First-principles data

- rhombohedral AgCu2Ba (space group R-3m, No. 166): r²SCAN quadrupole coupling size (Cu) 34.5 MHz, highest NQR line (Cu) 17.3 MHz, field gradient Vzz (Ag) 12.5 ×10²¹ V/m², field gradient's asymmetry (Ag) 0.00
- C14H15NOS (space group Pc): r²SCAN+rVV10 quadrupole coupling size (N) 3.74 MHz, highest NQR line (N) 3.09 MHz, field gradient Vzz (S) -27.1 ×10²¹ V/m², field gradient's asymmetry (S) 0.58, quadrupole coupling size (S) 45.4 MHz, highest NQR line (S) 24.0 MHz